- β-gallia in C2/m, no. 12, Li-Ti pair (Li_Ga–Ti_Ga), charge +2, spin 3/2, on the Ga site with 4 O at a mean 1.84 Å and the Ga site with 6 O at a mean 2.00 Å, about Cs symmetry, nucleus: Ga with 6 O at 1.93 to 2.06 Å, 4.4 Å from the atom with the most spin, mean of 2 alike: DD-PBE0 on HSE06 geometries (remark: the ground state is unsure; the isotropic part lacks core polarization) isotropic hyperfine parameter a(⁶⁹Ga) -18.6 MHz, axial hyperfine coupling constant b of ⁶⁹Ga (with A∥ = a + 2b) -0.20 MHz
- GaN (gallium(III) nitride), Tc on the Ga site, charge +1, spin 1/2, about Cs symmetry, nucleus: Ga with 4 N at 1.92 to 2.01 Å, 3.12 Å from the atom with the most spin: PBEsol on HSE06 geometries (remark: the isotropic part lacks core polarization) isotropic hyperfine parameter a(⁶⁹Ga) 106 MHz, axial hyperfine coupling constant b of ⁶⁹Ga (with A∥ = a + 2b) 7.17 MHz